Simulation summary

1. YV$_2$Pd$_9$ (space group #123), neutral vanadium-on-Pd antisite defect (site 3 of 4), supercell size: 24 atoms: GGA-PBEsol largest atomic shift in the host crystal 0.055 Å
2. CdAt$_2$ (space group #164), isolated sheet, 1L nanosheet: rev-vdW-DF2 E$_{form}$ -0.54 eV atom⁻¹
3. V$_3$Cu (010) surface (space group #65), 7.8 Å slab: vdW-DF-C09 electronic density of states near the Fermi level (within about 0.2 eV) 1.137 states/eV per atom
4. HfMnIrRh (space group F-43m): GGA-PBEsol electronic density of states near the Fermi level (within about 0.2 eV) 0.334 states/eV per atom, Fermi velocity averaged over the Fermi surface 3.877 10⁵ m/s, spin polarization near the Fermi level -41.94 %, Hill shear modulus 68.12 GPa, VRH Young's modulus 184.4 GPa, elastic constant C$_{11}$ 253.4 GPa
5. W$_3$VS$_5$Se$_3$ (space group #156): DFT-LDA electronic density of states near the Fermi level (within about 0.4 eV) 0.218 states/eV per atom, spin polarization near the Fermi level -4.71 %, largest single-site spin moment (m$_{max}$) 0.530 μB
6. TaMoSi$_2$C$_4$ (space group #156), substitutional Ga on the Mo site (Ga$_{\mathrm{Mo}}$), 1 of 4 replaced: HSE energy of substitution 0.22 eV
7. Mg$_2$CdZnO$_4$ (space group #6), substitutional Ag on the Cd site (Ag$_{\mathrm{Cd}}$) (site 1 of 2), 1 of 4 replaced: GGA-PBEsol M$_{tot}$ per cell 1 μB, largest single-site spin moment (m$_{max}$) 0.314 μB
8. K$_4$ZnSb$_2$ (11-20) surface (space group #166), 5.9 Å slab: HSE12 calculated smallest direct gap 1.403 eV
9. Ta$_2$Au (100) surface (space group #69), 9.1 Å slab: rev-vdW-DF2 work function φ 4.46 eV
10. CaCu$_2$Zn$_9$ (space group #191), substitutional In on the Zn site (In$_{\mathrm{Zn}}$) (8-fold site), 1 of 27 replaced: DFT-LDA electronic density of states near the Fermi level (within about 0.4 eV) 0.260 states/eV per atom
11. InAlAsSb (11-20) surface (space group #160), 8.6 Å slab: HISS IP 5.46 eV
12. YTaGe (space group P4/nmm), (100) surface, 4.0 Å film: r2SCAN+SOC surface energy σ 1.83 J m⁻²
13. Ti3NbCo2 (space group P4/mmm): r²SCAN electronic density of states near the Fermi level (within about 0.4 eV) 1.018 states/eV per atom, Hill shear modulus 52.98 GPa, VRH Young's modulus 144.0 GPa, elastic constant C$_{11}$ 250.2 GPa, elastic constant C$_{12}$ 147.4 GPa, elastic constant C$_{13}$ 139.4 GPa
14. SrNi$_2$Ga$_2$ (010) surface (space group #70), 7.8 Å slab: r²SCAN surface energy σ 1.14 J m⁻²
15. Mn (space group #217), substitutional Cd dopant (Cd$_{\mathrm{Mn}}$) (site 3 of 4), 1 of 29 replaced: GGA-PBEsol (remark: doubtful) length of lattice vector a 8.589 Å
16. MgPb$_2$Sn$_2$Se$_5$ (space group #44): PET-OMat-S (machine-learned potential) volume per atom 27.5 A^3/atom